DFT-r2SCAN predicts that lithium substituting for molybdenum in MoSi₂ (space group I4/mmm) has a Bader charge on Li of 0.84 e, a magnetic moment on the Li atom of 0.0 μ_B, a trace of the relaxation volume tensor of 1.2 Å³, a closest Li-Si contact of 2.62 Å and a closest Li-Mo contact of 3.19 Å.

DFT-r2SCAN gives Li in an interstitial site at the coherent twin boundary with (111) twin plane in SiC (space group F4̄3m) (a rotation twin, charge +1) a QTAIM charge of Li at the energetically most favorable site in the fault of 0.82 e, a distance between lithium and its closest atom at the energetically most favorable site in the fault of 1.89 Å, a Bader charge of Li far from the fault of 0.81 e and a shortest interatomic distance to Li at a site far from the fault of 1.89 Å.

DFT-r2SCAN gives substitutional Li solute on the Ru site at a coherent (101̄2) twin boundary in Ru (space group P6₃/mmc) a Q_Bader of Li on the tighter site of the fault plane of 0.82 e, a d_NN(Li), tighter site in the fault plane of 2.511 Å, a Bader charge of Li far from the fault of 0.83 e, a shortest interatomic distance to Li at a site far from the fault of 2.647 Å and a relaxation volume Ω_rel in the bulk-like region distant from the fault of -1.2 Å³.

DFT-r2SCAN predicts that Li_Ir at the unstable stacking fault along the 1/6[112̄] slip path on (111) in Ir (space group Fm3̄m) has a lithium Bader net charge at the nearest site to the fault plane of 0.85 e, a d_NN(Li), site closest to fault plane of 2.666 Å, a Bader charge of Li far from the fault of 0.85 e, a shortest interatomic distance to Li at a site far from the fault of 2.696 Å and a relaxation volume Ω_rel in the bulk-like region distant from the fault of -2.6 Å³.

DFT-r2SCAN predicts that amorphous Ta₃N₅ with one added Li atom (charge +1, mean over cells' lowest sites) (remark: a learned potential made the glass) has a Bader charge of Li of 0.90 e and a total spin magnetic moment of 0 μ_B.

DFT-r2SCAN predicts that Li_i in a-C:H with 36 at.% H (charge +1, mean over cells) (remark: the glass is a bond-switching model) has a Q_Bader(Li) at the saddle point of the migration path of 0.93 e, a transition-state total magnetic moment for migration of 0 μ_B, a first-neighbor distance of Li at the saddle point for migration of 1.94 Å and an elastic strain energy of the glass network at the migration transition state of 0.17 eV.

DFT-r2SCAN predicts that amorphous Ta₄N₅ with one added Li atom (relaxed from the largest voids, mean over sites) (remark: a learned potential made the glass) has a Bader charge of Li at its equilibrium site of 0.87 e, a QTAIM atomic volume of Li at the equilibrium position of 3.1 Å³, a Li magnetic moment at the energy minimum of 0.0 μ_B and an equilibrium distance between Li and the closest atom of 2.00 Å.

DFT-r2SCAN gives lithium interstitial in amorphous SiBCN with 8% hydrogen (charge +1, mean over cells) (remark: the glass is a bond-switching model; the guest binds to a flaw of the glass in some cells) a Bader atomic charge of Li at the migration starting point of 0.91 e, a N↑ − N↓ in the initial state of migration of 0 μ_B, a distance between Li and the closest neighboring atom in the initial configuration for migration of 2.06 Å and a host strain energy at the start of the migration path of -0.23 eV.

DFT-r2SCAN predicts that lithium substituting for tungsten in WSi₂ (space group I4/mmm) has a Bader charge on Li of 0.84 e, a magnetic moment on the Li atom of 0.0 μ_B, a trace of the relaxation volume tensor of 1.2 Å³, a closest Li-Si contact of 2.61 Å and a closest Li-W contact of 3.19 Å.

DFT-r2SCAN predicts that Li_Nb at the unstable stacking fault along the 1/2[11̄1] slip path on (110) in Nb (space group Im3̄m) has a lithium Bader net charge at the nearest site to the fault plane of 0.82 e, a d_NN(Li), site closest to fault plane of 2.817 Å, a Bader charge of Li far from the fault of 0.82 e, a shortest interatomic distance to Li at a site far from the fault of 2.86 Å and a relaxation volume Ω_rel in the bulk-like region distant from the fault of -2.9 Å³.

r2SCAN+rVV10 gives a single Li atom on freestanding monolayer h-BN with a single B vacancy whose 3 rim atoms are exchanged for O (where it lands) a Bader charge of Li of 0.43 e, a local magnetic moment on the Li atom from Hirshfeld partitioning of 0.49 μ_B, a total spin magnetic moment of 1 μ_B and a shortest Li–O distance d_min of 1.92 Å.

DFT-r2SCAN gives lithium diffusion by exchange with a vacancy in RuAl (space group Pm3̄m) (on Al's site, paired with a vacancy of Al) (remark: a structure wasn't relaxed in its final electronic state) a Q_B(Li, TS) from Bader charge analysis of 0.81 e, a transition-state lithium magnetic moment of 0.0 μ_B, a transition-state relaxation volume of 1.5 Å³, a d_min(Li-Al) at the TS of 2.33 Å and a d_min(Li-Ru) at the TS of 2.55 Å.

DFT-r2SCAN gives an extra Li atom in amorphous Zr2Al2O7 (charge 0, mean over cells) (remark: a learned potential made the glass; charge or spin leaves the guest in some cells) a Q_Bader(Li) at the saddle point of the migration path of 0.88 e, a transition-state total magnetic moment for migration of 1 μ_B, a first-neighbor distance of Li at the saddle point for migration of 1.81 Å and an elastic strain energy of the glass network at the migration transition state of 2.55 eV.

DFT-r2SCAN predicts that interstitial lithium diffusion in NiSi (space group Pnma) (axes b < a < c) has a Q_B(Li, TS) from Bader charge analysis of 0.81 e, a transition-state lithium magnetic moment of 0.0 μ_B, a transition-state relaxation volume of 13.6 Å³, a d_min(Li-Ni) at the TS of 2.14 Å and a d_min(Li-Si) at the TS of 2.20 Å.

DFT-r2SCAN predicts that Li_Au at the unstable stacking fault along the 1/6[112̄] slip path on (111) in Au (space group Fm3̄m) has a lithium Bader net charge at the nearest site to the fault plane of 0.88 e, a d_NN(Li), site closest to fault plane of 2.81 Å, a Bader charge of Li far from the fault of 0.88 e, a shortest interatomic distance to Li at a site far from the fault of 2.875 Å and a relaxation volume Ω_rel in the bulk-like region distant from the fault of -3.8 Å³.

DFT-r2SCAN predicts that amorphous Al₂O₃ with one added Li atom (charge +1, mean over cells) (remark: a learned potential made the glass) has a Bader atomic charge of Li at the migration starting point of 0.90 e, a N↑ − N↓ in the initial state of migration of 0 μ_B, a distance between Li and the closest neighboring atom in the initial configuration for migration of 1.86 Å and a host strain energy at the start of the migration path of 0.90 eV.